DFT results

crystal  system  method  remark  initial-state term of ΔEB(Ti 2p3/2) relative to the substrate line [eV]
hydroxylated anatase TiO2(001) slab with 4.7 terminally bound OH per nm² of surface  surface Ti atom (bonded to 5 O, and to O of the adsorbate; 1.3 Å below the adsorbate-free surface's top heavy atom) beside the adsorbed product of the step O-TiI3* + H2O → O-TiI2(OH)* + HI (earlier: TiI4 binds at O-H and loses I as HI), coverage 0.78 per nm²  r2SCAN ΔSCF on r2SCAN+rVV10 geometries  its lab check passed, but had no case like this; the real surface's full reconstruction is left out; the product may have lower forms; less sure for a transition metal in a compound  -0.12